First-principles data

C6H8AgBrN2 [P21/c, No. 14] was studied in r2SCAN+rVV10, where its Pugh's ratio B/G equals 3.00, its speed of sound (longitudinal) equals 3.02 km/s, its transverse speed of sound equals 1.45 km/s, its average acoustic velocity equals 1.63 km/s, its T_D equals 220 K and its κ_min equals 0.68 W/m-K.

Within DFT (r2SCAN), Ca2Pd3O8 [R-3m, No. 166] is found to have a Pugh's ratio B/G of 2.72, a speed of sound (longitudinal) of 6.05 km/s, a transverse speed of sound of 3.00 km/s, an average acoustic velocity of 3.37 km/s, a T_D of 428 K and a κ_min of 1.2 W/m-K.

Sc2MgSb2 [P4/mbm, No. 127] was studied in DFT (r2SCAN) (remark: metallic, and in good metals electrons carry most of the heat), where its Pugh's ratio B/G equals 1.76, its speed of sound (longitudinal) equals 4.89 km/s, its transverse speed of sound equals 2.78 km/s, its average acoustic velocity equals 3.09 km/s, its T_D equals 321 K and its κ_min equals 0.71 W/m-K.

Ni2Pt7 [P-31m] was studied in DFT (r2SCAN) (remark: metallic, and in good metals electrons carry most of the heat), where its Pugh's ratio B/G equals 2.85, its speed of sound (longitudinal) equals 4.39 km/s, its transverse speed of sound equals 2.14 km/s, its average acoustic velocity equals 2.41 km/s, its T_D equals 294 K and its κ_min equals 0.81 W/m-K.

YbCdGe [P-62m, No. 189] was studied in DFT (r2SCAN) (remark: metallic, and in good metals electrons carry most of the heat), where its Pugh's ratio B/G equals 1.55, its speed of sound (longitudinal) equals 3.62 km/s, its transverse speed of sound equals 2.13 km/s, its average acoustic velocity equals 2.36 km/s, its T_D equals 250 K and its κ_min equals 0.55 W/m-K.

CaPdO3 [P6322, No. 182] was studied in DFT (r2SCAN), where its Pugh's ratio B/G equals 2.24, its speed of sound (longitudinal) equals 6.00 km/s, its transverse speed of sound equals 3.17 km/s, its average acoustic velocity equals 3.55 km/s, its T_D equals 443 K and its κ_min equals 1.2 W/m-K.

Within r2SCAN+rVV10, InSnSbS [R3m, No. 160] is found to have a Pugh's ratio B/G of 2.35, a speed of sound (longitudinal) of 3.37 km/s, a transverse speed of sound of 1.76 km/s, an average acoustic velocity of 1.97 km/s, a T_D of 188 K and a κ_min of 0.40 W/m-K.

Within r2SCAN+U, MnP2O7 [P21/c] is found to have a Pugh's ratio B/G of 1.46, a speed of sound (longitudinal) of 7.17 km/s, a transverse speed of sound of 4.29 km/s, an average acoustic velocity of 4.75 km/s, a T_D of 625 K and a κ_min of 1.7 W/m-K.

Sc3NbAl8 [R3m, No. 160] was studied in DFT (r2SCAN) (remark: metallic, and in good metals electrons carry most of the heat), where its Pugh's ratio B/G equals 1.17, its speed of sound (longitudinal) equals 8.07 km/s, its transverse speed of sound equals 5.10 km/s, its average acoustic velocity equals 5.61 km/s, its T_D equals 646 K and its κ_min equals 1.5 W/m-K.

BaVO2(AsO4) [P21/c, No. 14] was studied in DFT (r2SCAN), where its Pugh's ratio B/G equals 2.09, its speed of sound (longitudinal) equals 4.81 km/s, its transverse speed of sound equals 2.60 km/s, its average acoustic velocity equals 2.90 km/s, its T_D equals 354 K and its κ_min equals 0.94 W/m-K.

La2Mg4CoCu [Amm2, No. 38] was studied in DFT (r2SCAN) (remark: metallic, and in good metals electrons carry most of the heat), where its Pugh's ratio B/G equals 1.81, its speed of sound (longitudinal) equals 4.23 km/s, its transverse speed of sound equals 2.38 km/s, its average acoustic velocity equals 2.65 km/s, its T_D equals 278 K and its κ_min equals 0.62 W/m-K.

Ra2InO3Cl [P4/nmm] was studied in DFT (r2SCAN), where its Pugh's ratio B/G equals 2.09, its speed of sound (longitudinal) equals 3.82 km/s, its transverse speed of sound equals 2.06 km/s, its average acoustic velocity equals 2.30 km/s, its T_D equals 251 K and its κ_min equals 0.59 W/m-K.

Within DFT (r2SCAN), tetragonal WO3 [P4/nmm, No. 129] is found to have a Pugh's ratio B/G of 1.69, a speed of sound (longitudinal) of 6.55 km/s, a transverse speed of sound of 3.76 km/s, an average acoustic velocity of 4.18 km/s, a T_D of 517 K and a κ_min of 1.4 W/m-K. When WO3 (phase not stated) is measured, the Debye temperature is 380 K (1 to 55 K, calorimetric, heat capacity).

Rb2Rh(NO3)5·H2O [P-1, No. 2] was studied in DFT (r2SCAN), where its Pugh's ratio B/G equals 1.93, its speed of sound (longitudinal) equals 2.98 km/s, its transverse speed of sound equals 1.65 km/s, its average acoustic velocity equals 1.84 km/s, its T_D equals 231 K and its κ_min equals 0.62 W/m-K.

AgInGeO4 [I-4, No. 82] was studied in DFT (r2SCAN), where its Pugh's ratio B/G equals 4.85, its speed of sound (longitudinal) equals 3.92 km/s, its transverse speed of sound equals 1.58 km/s, its average acoustic velocity equals 1.78 km/s, its T_D equals 209 K and its κ_min equals 0.61 W/m-K.

CaGeSiO5 [C2/c] was studied in DFT (r2SCAN), where its Pugh's ratio B/G equals 2.29, its speed of sound (longitudinal) equals 7.65 km/s, its transverse speed of sound equals 4.02 km/s, its average acoustic velocity equals 4.49 km/s, its T_D equals 605 K and its κ_min equals 1.8 W/m-K.

Within DFT (r2SCAN), CaTi(BO3)2 [R-3, No. 148] is found to have a Pugh's ratio B/G of 2.00, a speed of sound (longitudinal) of 8.20 km/s, a transverse speed of sound of 4.49 km/s, an average acoustic velocity of 5.01 km/s, a T_D of 682 K and a κ_min of 2.0 W/m-K.

SrScPt [P4/nmm, No. 129] was studied in DFT (r2SCAN) (remark: metallic, and in good metals electrons carry most of the heat), where its Pugh's ratio B/G equals 3.23, its speed of sound (longitudinal) equals 2.99 km/s, its transverse speed of sound equals 1.40 km/s, its average acoustic velocity equals 1.57 km/s, its T_D equals 156 K and its κ_min equals 0.36 W/m-K.

Mn4SiAsP2 [Pmm2, No. 25] was studied in DFT (r2SCAN) (remark: metallic, and in good metals electrons carry most of the heat), where its Pugh's ratio B/G equals 1.25, its speed of sound (longitudinal) equals 5.74 km/s, its transverse speed of sound equals 3.57 km/s, its average acoustic velocity equals 3.93 km/s, its T_D equals 476 K and its κ_min equals 1.2 W/m-K.

RhPdPtSn [Pmmm, No. 47] was studied in DFT (r2SCAN) (remark: metallic, and in good metals electrons carry most of the heat), where its Pugh's ratio B/G equals 2.87, its speed of sound (longitudinal) equals 4.65 km/s, its transverse speed of sound equals 2.27 km/s, its average acoustic velocity equals 2.55 km/s, its T_D equals 302 K and its κ_min equals 0.81 W/m-K.

Ta5Ru6Pt [Immm, No. 71] was studied in DFT (r2SCAN) (remark: metallic, and in good metals electrons carry most of the heat), where its Pugh's ratio B/G equals 2.72, its speed of sound (longitudinal) equals 5.20 km/s, its transverse speed of sound equals 2.58 km/s, its average acoustic velocity equals 2.90 km/s, its T_D equals 346 K and its κ_min equals 0.93 W/m-K.

VRh6Zn5 [Cmmm, No. 65] was studied in DFT (r2SCAN) (remark: metallic, and in good metals electrons carry most of the heat), where its Pugh's ratio B/G equals 2.54, its speed of sound (longitudinal) equals 5.50 km/s, its transverse speed of sound equals 2.80 km/s, its average acoustic velocity equals 3.14 km/s, its T_D equals 394 K and its κ_min equals 1.1 W/m-K.

Within DFT (r2SCAN), Fe2Ni3Pd3 [Pmmm, No. 47] (remark: metallic, and in good metals electrons carry most of the heat) is found to have a Pugh's ratio B/G of 2.36, a speed of sound (longitudinal) of 5.54 km/s, a transverse speed of sound of 2.88 km/s, an average acoustic velocity of 3.22 km/s, a T_D of 411 K and a κ_min of 1.2 W/m-K.

BaPd2Ga3 [Cmcm, No. 63] was studied in DFT (r2SCAN) (remark: metallic, and in good metals electrons carry most of the heat), where its Pugh's ratio B/G equals 2.53, its speed of sound (longitudinal) equals 4.10 km/s, its transverse speed of sound equals 2.09 km/s, its average acoustic velocity equals 2.34 km/s, its T_D equals 256 K and its κ_min equals 0.62 W/m-K.

Fe5Sb(PO4)6 [P1] was studied in r2SCAN+U, where its Pugh's ratio B/G equals 3.14, its speed of sound (longitudinal) equals 7.41 km/s, its transverse speed of sound equals 3.50 km/s, its average acoustic velocity equals 3.94 km/s, its T_D equals 509 K and its κ_min equals 1.5 W/m-K.

Rb3BiSe3 [P213, No. 198] was studied in r2SCAN+rVV10, where its Pugh's ratio B/G equals 1.83, its speed of sound (longitudinal) equals 2.34 km/s, its transverse speed of sound equals 1.31 km/s, its average acoustic velocity equals 1.46 km/s, its T_D equals 131 K and its κ_min equals 0.25 W/m-K.

ZrV2P [Cmcm, No. 63] was studied in DFT (r2SCAN) (remark: metallic, and in good metals electrons carry most of the heat), where its Pugh's ratio B/G equals 1.60, its speed of sound (longitudinal) equals 7.24 km/s, its transverse speed of sound equals 4.22 km/s, its average acoustic velocity equals 4.69 km/s, its T_D equals 564 K and its κ_min equals 1.4 W/m-K.

Within DFT (r2SCAN), Cu3Ag2Au3 [Immm, No. 71] (remark: metallic, and in good metals electrons carry most of the heat) is found to have a Pugh's ratio B/G of 4.36, a speed of sound (longitudinal) of 3.66 km/s, a transverse speed of sound of 1.53 km/s, an average acoustic velocity of 1.73 km/s, a T_D of 208 K and a κ_min of 0.61 W/m-K.

Ba2Zr7O16 [R-3, No. 148] was studied in DFT (r2SCAN), where its Pugh's ratio B/G equals 2.16, its speed of sound (longitudinal) equals 7.16 km/s, its transverse speed of sound equals 3.83 km/s, its average acoustic velocity equals 4.28 km/s, its T_D equals 539 K and its κ_min equals 1.5 W/m-K.

Within DFT (r2SCAN), Mg2PdPt9 [P4/mmm] (remark: metallic, and in good metals electrons carry most of the heat) is found to have a Pugh's ratio B/G of 2.65, a speed of sound (longitudinal) of 4.37 km/s, a transverse speed of sound of 2.19 km/s, an average acoustic velocity of 2.45 km/s, a T_D of 295 K and a κ_min of 0.79 W/m-K.

Within r2SCAN+rVV10, BiAuIn4Se8 [R3m, No. 160] is found to have a Pugh's ratio B/G of 4.59, a speed of sound (longitudinal) of 3.51 km/s, a transverse speed of sound of 1.44 km/s, an average acoustic velocity of 1.63 km/s, a T_D of 162 K and a κ_min of 0.40 W/m-K.

Within r2SCAN+rVV10, Ba2SnSe3F2 [Pnma] is found to have a Pugh's ratio B/G of 1.86, a speed of sound (longitudinal) of 3.69 km/s, a transverse speed of sound of 2.06 km/s, an average acoustic velocity of 2.30 km/s, a T_D of 233 K and a κ_min of 0.50 W/m-K.